With EAM (force field), we obtain for CoZrMg (space group Cmcm, #63) (at 6 GPa) (remark: doubtful: it relaxed to a cell whose proportions differ from the given one's by over 8%; without LO-TO splitting) a highest Γ-point phonon frequency of 382 cm⁻¹.

Calculations on TaW3Mo4 (space group Pmmm) (+0.75% biaxial strain in the (100) plane) with DFT (PBEsol) (remark: without LO-TO splitting) yield a highest Γ-point phonon frequency of 260 cm⁻¹.